Simulation summary

thermal ALD of Rh on Rh(111) using Rh(acac)(CO)2 and HCHO (doses: 10 Pa for 2 s then 100 Pa for 10 s, with 5 s purges, acac: acetylacetonate) was studied in a mean-field microkinetic model on r²SCAN+rVV10//rev-vdW-DF2 (worse than guessing on published processes) (remark: this model missed its lab check; the model has no sink for the precursor's carbon, so any that stays limits growth; saturation is unsure, as dense layers rebuild the surface; the slab's lower magnetic state isn't used; self-limited growth, with solid C favoured), where its net Rh loading per cycle at T = 300 °C equals 2.6 atoms/nm².
Within a mean-field microkinetic model on r²SCAN+rVV10//rev-vdW-DF2 (worse than guessing on published processes), thermal ALD of RhSi on Si-terminated MnP-type RhSi(011) (axes b < a < c) from [RhCl(PF3)2]2, then SiCl4, then H2 (doses: 10 Pa for 2 s then 100 Pa for 10 s then 100 Pa for 10 s, with 5 s purges) (remark: this model missed its lab check; growth from the precursor alone may be false; saturation is unsure, as dense layers rebuild the surface; no growth of RhSi, with solid Rh2P favoured; that may be false, as this functional puts deposition too far uphill) is found to have a net Rh loading per cycle at T = 100 °C of 0.00 atoms/nm² and a net Si loading per cycle at T = 100 °C of 0.00 atoms/nm².